Task: estimate the MACE-MPA-0 (machine-learned potential) result for Pt3Hf2Mg2 in #166.
Answer: bulk modulus 108 GPa

Task: estimate the DFT-PBEsol result for a Zn dopant on a Cu site (ZnCu) in CuCo4Ti in #216 (on 1 of 4 sublattice sites).
Answer: cell length a 6.511 Å, mean dopant-site bond length (CN = 16) 2.745 Å and relative change in volume per atom 0.248 %

Task: estimate the DFT (LDA) result for a (100) slab of SnNiSc in #62 (13.2 Å thick film) (remark: doubtful: it includes the strain energy of another functional's geometry).
Answer: specific surface energy 1.89 J/m^2

Q: What does DFT-PBEsol give for La substituting for Ti in MoSi2-type Ti2Pd in I4/mmm (10% La)?
A: The density of states N(E) averaged over approximately E_F ± 0.4 eV is 0.900 states/eV per atom.

Task: estimate the DFT-PBEsol result for a neutral H interstitial in Ag3In7Sn2 in P3m1 (36-atom cell).
Answer: density of states N(E) averaged over approximately E_F ± 0.4 eV 0.391 states/eV per atom

Task: estimate the DFT (LDA) result for the (110) surface of TiNi4 in I4/m (7.9 Å film) (remark: doubtful: it includes the strain energy of another functional's geometry).
Answer: specific surface energy 2.85 J/m^2

Q: What does r2SCAN+rVV10 give for a Sc dopant on a Mg site (Sc_Mg) in VMgI4 in #166 (on 1 of 4 sublattice sites)?
A: The calculated largest spacing between adjacent energy levels near the Fermi level is 1.692 eV and the calculated gap between the highest occupied and lowest unoccupied levels is 0.000 eV.

Task: estimate the DFT-r2SCAN result for Ba2SiTe4 in P21/m.
Answer: formation energy per atom -1.29 eV atom⁻¹

Q: What does PBEsol+D4 give for CaAl4 in I4/mmm?
A: The density of states N(E) averaged over approximately E_F ± 0.2 eV is 0.325 states/eV per atom.

Q: What does DFT-r2SCAN give for a Sb dopant on a Cd site (SbCd) (site 1 of 2) in ordered Cd0.5Hg0.5S0.5Se0.5 in #6 (on 1 of 8 sublattice sites)?
A: The cell length a is 6.890 Å, the lattice parameter b is 4.278 Å, the c lattice constant is 7.606 Å, the mean dopant-site bond length (CN = 4) is 2.725 Å and the relative change in volume per atom is 2.192 %.

Q: What does DFT-PBEsol give for a (100) slab of NiPd6Co2 in #69 (7.6 Å thick film)?
A: The density of states N(E) averaged over approximately E_F ± 0.2 eV is 1.357 states/eV per atom, the degree of spin polarisation around E_F is -72.69 % and the maximum local spin moment is 2.177 μB.

Task: estimate the DFT-HSE06 result for a Sn dopant on an Al site (SnAl) (3-fold site) in AlBa2 in #189 (11.1% Sn doping).
Answer: density of states N(E) averaged over approximately E_F ± 0.4 eV 0.918 states/eV per atom

Task: estimate the DFT-HSE06 result for AuSbS2 in #2.
Answer: calculated largest spacing between adjacent energy levels near the Fermi level 1.273 eV and calculated gap between the highest occupied and lowest unoccupied levels 1.273 eV

Q: What does r2SCAN+rVV10 give for a nanosheet of ordered CrTeBr0.5I0.5 in #25 (thickness 1 layer)?
A: The density of states N(E) averaged over approximately E_F ± 0.2 eV is 0.208 states/eV per atom, the degree of spin polarisation around E_F is 70.38 % and the maximum local spin moment is 3.319 μB.

Task: estimate the r2SCAN+SOC result for a neutral Hf vacancy (VHf) in Sn4Ti6Hf in #166 (44-atom supercell).
Answer: density of states N(E) averaged over approximately E_F ± 0.4 eV 1.020 states/eV per atom

Task: estimate the DFT-r2SCAN result for CoZn3Te4O12 in #2.
Answer: volume 12.2 Å3/atom

Task: estimate the r2SCAN+SOC result for a (11-20) slab of ordered Sc2CS0.5Se0.5 in #187 (3.4 Å thick film) (remark: doubtful: it includes the strain energy of another functional's geometry).
Answer: specific surface energy 1.22 J/m^2

Task: estimate the DFT-HSE06 result for Cr substituting for Rh in NaRhSe2 in R-3m (1 in 7) (remark: doubtful: it includes the strain energy of another functional's geometry).
Answer: ΔE_sub -0.67 eV

Task: estimate the MACE-MPA-0 (machine-learned potential) result for BaCu2Te2 in Pnma.
Answer: formation energy per atom -0.75 eV atom⁻¹

Task: estimate the r2SCAN+D3(BJ) result for a Te dopant on a Se site (Te_Se) in V2Se in #129 (on 1 of 8 sublattice sites).
Answer: ΔE_sub 1.11 eV

Task: estimate the SOGGA11 result for Cu2Fe2Zr3P4 in #164.
Answer: density of states N(E) averaged over approximately E_F ± 0.4 eV 0.580 states/eV per atom

Task: estimate the DFT-r2SCAN result for a (101) slab of La4Ba2Sb3O2 in #139 (4.8 Å thick film).
Answer: work function φ 2.50 eV

Task: estimate the DFT-PBEsol result for an O dopant on a P site (OP) (site 2 of 6) in ordered W0.25Mo0.75P1.5As0.5 in #8 (on 1 of 18 sublattice sites).
Answer: density of states N(E) averaged over approximately E_F ± 0.4 eV 0.258 states/eV per atom

Q: What does r2SCAN+SOC give for a (110) slab of RhNbZr2 in #123 (4.7 Å thick film)?
A: The density of states N(E) averaged over approximately E_F ± 0.2 eV is 1.112 states/eV per atom.